[r2SCAN ΔSCF on r2SCAN+rVV10 geometries] hydroxylated bixbyite Y2O3(111), with 3.1 bridging OH per nm², Ti atom (in Cl3Ti; bonded to 3 Cl, and to 2 O of the surface) of the adsorbed product of the step O-H* + TiCl4 → O-TiCl3* + HCl, coverage 0.52 per nm² (remark: not checked against measurements; the product may have lower forms; less sure, as electrons probably drifted into a level that the hole pulls down; less sure for a transition metal in a compound): XPS chemical shift of Ti 2p3/2 vs. Ti bonded to 4 Cl in TiCl4(g) = -4.14 eV, screening contribution to the Ti 2p3/2 binding energy shift with respect to Ti bound to 4 Cl atoms in gaseous TiCl4 = -0.91 eV
[HSE06 ΔSCF on r2SCAN+rVV10 geometries] hydroxylated (001) face of anatase-phase TiO2 bearing 4.7 terminal OH groups per square nanometer, Ti atom (in F2HOTi; bonded to 2 F and O, and to 2 O of the surface) of the adsorbed product of the step O-TiF3* + H2O → O-TiF2(OH)* + HF (earlier: TiF4 binds at O-H and loses F as HF), 0.78 nm⁻² coverage (remark: not checked against measurements; the real surface's full reconstruction is left out; the product may have lower forms; less sure, as electrons probably drifted into a level that the hole pulls down; less sure for a transition metal in a compound): XPS chemical shift of Ti 2p3/2 vs. Ti bonded to 4 F in TiF4(g) = -3.51 eV
[PBEsol ΔSCF on r2SCAN+rVV10 geometries] bare TiN (100) substrate, surface Ti atom (bonded to 5 N, and to Si of the adsorbate; 0.1 Å below the adsorbate-free surface's top heavy atom) beside reacted SiI4 (split into I3Si (on Ti) and I (on Ti)), 0.86 nm⁻² coverage (remark: its lab check passed, but had no case like this; other products may be lower): Ti 2p3/2 BE shift from the substrate signal = -0.05 eV
[HSE06 ΔSCF on r2SCAN+rVV10 geometries] OH/H-terminated Si(100)-(2×1) (one of each per dimer, all OH on the same side of the dimer row), Ti atom (bonded to 4 O, and to O of the surface) of intact adsorbed Ti(OMe)4, 0.85 nm⁻² coverage (remark: not checked against measurements; the surface is metastable, as it has a lower form; at best metastable, as a reacted form is lower; less sure, as electrons probably drifted into a level that the hole pulls down; less sure for a transition metal in a compound): core-level Ti 2p3/2 binding-energy shift (relative to Ti bonded to 4 O in gaseous Ti(OMe)4) = -0.82 eV